Simulation summary

Crystal & Symmetry & System & Functional & Remark & Result \\
\hline
AgAu2PSe4 & I-42m & - & PET-MAD-S 1.6+D3(BJ) (machine-learned potential) & - & lowest optical phonon at the zone centre (negative if imaginary) -33.75 cm⁻¹ \\
Mg$_2$CdHg$_3$O$_6$ & C2/m & - & HSE06 & doubtful: it includes the strain energy of another functional's geometry & formation energy -1.24 eV per atom \\
ZnHfO$_3$ & R$\bar{3}$ & - & HLE17 & - & hole mass (harmonic mean over directions) 1.778 m_e \\
Zn$_2$TiTe$_4$ & I$\bar{4}$2m & - & LDA & - & formation energy -0.24 eV per atom \\
Ba$_2$LuBiAu$_2$Te$_6$ & C2/m & - & PBEsol & - & density 8.203 g/cm³; mean distance to the nearest neighbour 2.929 Å; lattice constant a 14.59 Å; lattice constant b 4.437 Å; lattice constant c 11.38 Å; β of the conventional cell 92.34 ° \\
Mo$_5$Fe$_3$Ni$_2$ & Cm & at 10 GPa & PBEsol & - & volume 12.3 Å³ per atom \\
In$_2$Al$_5$P$_7$ & R3m & - & PBEsol & - & calculated band gap 1.03 eV \\
InGaBi$_2$ & I$\bar{4}$2d & +1.2% biaxial strain in the (001) plane & r2SCAN & - & volume 35.5 Å³ per atom \\
Mn$_5$Sn$_6$ & Immm & on the lattice of Mn5Ga6 & HSE06 & doubtful: it relaxed to a cell whose proportions differ from the given one's by over 8% & net magnetic moment 1.57 μB per atom \\
Ir3Pt5 & P4/mmm & - & SevenNet-l3i5 (machine-learned potential) & - & volume 15.3 Å³ per atom \\
MnCo$_2$Ir$_2$ZnGa$_2$ & P4mm & - & MACE-MPA-0 (machine-learned potential) & - & formation energy -0.29 eV per atom \\
Sr$_2$SiS$_4$ & P2$_1$/m & - & PBEsol & - & volume 23.7 Å³ per atom \\
GdSbO$_4$ & P2/c & - & SCAN+rVV10 & doubtful: it includes the strain energy of another functional's geometry & formation energy -2.63 eV per atom \\
TiVO$_4$ & P$\bar{4}$2$_1$m & - & r2SCAN & doubtful: it includes the strain energy of another functional's geometry & energy relative to the I41md order 5.477 meV/atom \\
C$_{22}$H$_{24}$S$_2$ & P$\bar{1}$ & - & GAM & doubtful & hole mass (harmonic mean over directions) 4.582 m_e \\
Pt$_2$Pd$_3$Ni$_3$ & Pmmm & - & SevenNet-l3i5 (machine-learned potential) & - & formation energy -0.03 eV per atom \\